amorphous HfO2 with 6.7 OH per nm², reaction O-H* + HfCp(NMe2)3 → O-Hf(C5H5)(NMe2)2* + HNMe2 (HfCp(NMe2)3 = (cyclopentadienyl)tris(dimethylamido)hafnium) at a full inhibitor layer of 1,2,4-triazole (bound by triazole + OH* → C2H2N3* + H2O; 4.2 per nm²), less one molecule per cell,, 1.19 nm² cell by HSE06-D3(BJ)//r2SCAN+rVV10 (remark: not checked against measurements; a surface atom is drawn up, over an unknown barrier; one patch of a glass that a learned potential made) → reaction energy from the separated reactants to the adsorbed products -1.15 eV, ΔE_rxn (separated reactants → separated products) -0.78 eV